Formula	Symmetry	Case	Theory	Result
D03-ordered AlFe<sub>3</sub>	-	-	PBEsol+DMFT	largest lasting moment of a d shell in the paramagnet 2.209 μB; largest instantaneous moment of a d shell 2.537 μB
CuFe<sub>2</sub>MnN	P4/mmm	-	PBEsol+DMFT	largest lasting moment of a d shell in the paramagnet 3.296 μB; largest instantaneous moment of a d shell 3.519 μB
As<sub>3</sub>CuTi<sub>2</sub>	P-4m2	at the lattice parameters of CuHf<sub>2</sub>As<sub>3</sub>	PBEsol+DMFT	largest lasting moment of a d shell in the paramagnet 0.171 μB; largest instantaneous moment of a d shell 1.603 μB; mass enhancement of the quasiparticles 1.165
AuNb	Pmma	at the lattice parameters of NbPt	PBEsol+DMFT	largest lasting moment of a d shell in the paramagnet 0.116 μB; largest instantaneous moment of a d shell 1.747 μB; mass enhancement of the quasiparticles 1.117
HfNiPtSi<sub>2</sub>	I-4m2	-	PBEsol+DMFT	largest lasting moment of a d shell in the paramagnet 0.126 μB; largest instantaneous moment of a d shell 0.970 μB; mass enhancement of the quasiparticles 1.177
Co<sub>2</sub>Ge<sub>2</sub>NiPt	Pmm2	-	PBEsol+DMFT	largest lasting moment of a d shell in the paramagnet 0.643 μB; largest instantaneous moment of a d shell 1.505 μB; mass enhancement of the quasiparticles 1.732
MoSSe	P2<sub>1</sub>/m	at the lattice parameters of ZrSSe	PBEsol+DMFT	largest lasting moment of a d shell in the paramagnet 0.447 μB; largest instantaneous moment of a d shell 1.827 μB; mass enhancement of the quasiparticles 1.310
CSnTi<sub>3</sub>	Pm-3m	-	PBEsol+DMFT	largest lasting moment of a d shell in the paramagnet 0.249 μB; largest instantaneous moment of a d shell 1.629 μB; mass enhancement of the quasiparticles 1.283
FeTa<sub>2</sub>V<sub>3</sub>	R-3m	-	PBEsol+DMFT	largest lasting moment of a d shell in the paramagnet 0.292 μB; largest instantaneous moment of a d shell 1.853 μB; mass enhancement of the quasiparticles 1.240
Fe<sub>5</sub>Hf	F-43m	5 GPa	PBEsol+DMFT	largest lasting moment of a d shell in the paramagnet 2.437 μB; largest instantaneous moment of a d shell 2.715 μB
CNb<sub>2</sub>STe	Cm	-	PBEsol+DMFT	largest lasting moment of a d shell in the paramagnet 0.070 μB; largest instantaneous moment of a d shell 1.691 μB; mass enhancement of the quasiparticles 1.058
CuVO3	Cmcm	-	PBEsol+DMFT	largest lasting moment of a d shell in the paramagnet 0.685 μB; largest instantaneous moment of a d shell 1.669 μB; mass enhancement of the quasiparticles 1.274
CoSn<sub>3</sub>Y<sub>2</sub>	Cm	-	PBEsol+DMFT	largest lasting moment of a d shell in the paramagnet 0.191 μB; largest instantaneous moment of a d shell 1.403 μB; mass enhancement of the quasiparticles 1.157
Ta2NbC3	Amm2	-	PBEsol+DMFT	largest lasting moment of a d shell in the paramagnet 0.130 μB; largest instantaneous moment of a d shell 1.656 μB; mass enhancement of the quasiparticles 1.031
Co<sub>2</sub>NbNi<sub>2</sub>Rh	Imm2	-	PBEsol+DMFT	largest lasting moment of a d shell in the paramagnet 0.712 μB; largest instantaneous moment of a d shell 1.748 μB; mass enhancement of the quasiparticles 1.875
MoSbF6	R-3	-	PBEsol+DMFT	largest lasting moment of a d shell in the paramagnet 2.880 μB; largest instantaneous moment of a d shell 2.973 μB